Calculations on tetragonal VO2 [P4/ncc] (T/K = 600) with r²SCAN+U yield a 50% thermal conductivity accumulation frequency at 100 nm grain size of 93 cm-1 and a 90% thermal conductivity accumulation frequency at 100 nm grain size of 401 cm-1.

With DFT (r2SCAN), we obtain for monoclinic BiKP2S6 [P21] (T/K = 300) a 50% thermal conductivity accumulation frequency at 100 nm grain size of 25 cm-1 and a 90% thermal conductivity accumulation frequency at 100 nm grain size of 74 cm-1.

With r²SCAN+U, we obtain for kagome-staircase V2Mn3O8 (T/K = 600) a 50% thermal conductivity accumulation frequency at 100 nm grain size of 69 cm-1 and a 90% thermal conductivity accumulation frequency at 100 nm grain size of 220 cm-1.

With r²SCAN+rVV10, we obtain for Pr3Au3Bi4 [I-43d] (at 300 K) a 50% thermal conductivity accumulation frequency at 100 nm grain size of 30 cm-1 and a 90% thermal conductivity accumulation frequency at 100 nm grain size of 79 cm-1.